Within rev-vdW-DF2, an ordered monolayer of the sulfonic acid C18H38O3S (R-SO3H → RSO3* + ½ H2, R = octadecyl) on bare Co(0001) (3.17 molecules per nm², 1 per cell) is found to have a number of gauche bonds in the tails of 0 per cell, a mean number of bonds to the surface of 2 per molecule and a mean bond length from the molecule's O to the surface's Co of 1.99 Å. An ordered monolayer of the thiol C12H26S (R-SH → RS* + ½ H2, R = dodecyl) on pristine Rh(111) (coverage 4.6 molecules nm⁻², 2 per surface cell) was studied in rev-vdW-DF2, where its number of gauche bonds in the tails equals 0 per cell, its mean number of bonds to the surface equals 2.5 per molecule and its mean bond length from the molecule's S to the surface's Rh equals 2.40 Å. Within rev-vdW-DF2, an ordered monolayer of the sulfonic acid C4H10O3S (R-SO3H → RSO3* + H*, R = butyl, H* on a surface anion) on bare Cu2O(111) (3.23 molecules per nm², 1 per cell) (remark: a non-stoichiometric surface may be more stable; includes a rearrangement of the surface) is found to have a number of gauche bonds in the tails of 0 per cell, a mean number of bonds to the surface of 1 per molecule and a bond length from the molecule's O to the surface's Cu of 1.86 Å. An ordered monolayer of the phosphonic acid C18H39O3P (R-PO(OH)2 → RPO3* + H2, R = octadecyl) on bare Cu(100) (3.94 molecules per nm², 1 per cell) was studied in rev-vdW-DF2, where its number of gauche bonds in the tails equals 0 per cell, its mean number of bonds to the surface equals 4 per molecule and its mean bond length from the molecule's O to the surface's Cu equals 1.96 Å. An ordered monolayer of the phosphonic acid C11H25O4P (R-PO(OH)2 → RPO3H* + ½ H2, R = 11-hydroxyundecyl) on pristine W(110) (coverage 4.72 molecules nm⁻², 1 per surface cell) was studied in rev-vdW-DF2, where its number of gauche bonds in the tails equals 0 per cell, its mean number of bonds to the surface equals 3 per molecule and its mean bond length from the molecule's O to the surface's W equals 2.27 Å. An ordered monolayer of the phosphonic acid C8H19O3P (R-PO(OH)2 → RPO3H* + H*, R = octyl, H* on a surface anion) on bare rutile TiO2(110) (coverage 3.49 molecules nm⁻², 2 per surface cell) was studied in rev-vdW-DF2 (remark: sensitive to the slab's thickness; protons moved, so the layer isn't quite the equation's product), where its number of gauche bonds in the tails equals 0 per cell, its mean number of bonds to the surface equals 1.5 per molecule and its mean bond length from the molecule's O to the surface's Ti equals 2.08 Å. An ordered monolayer of the amine C18H39N (R-NH2 → RNH2*, R = octadecyl) on unmodified ZrO2(-111) in the monoclinic phase (coverage 2.25 molecules nm⁻², 1 per surface cell) was studied in rev-vdW-DF2, where its number of gauche bonds in the tails equals 0 per cell, its mean number of bonds to the surface equals 1 per molecule and its bond length from the molecule's N to the surface's Zr equals 2.42 Å. Within rev-vdW-DF2, an ordered monolayer of the alkyne C14H26 (Si-H* + R-C≡CH → Si-CH=CHR*, R = dodecyl) on H-capped Si(111) (every first-layer Si bearing a single H) (coverage 3.91 molecules nm⁻², 2 per surface cell) is found to have a number of gauche bonds in the tails of 0 per cell, a mean number of bonds to the surface of 1 per molecule and a mean bond length from the molecule's C to the surface's Si of 1.87 Å.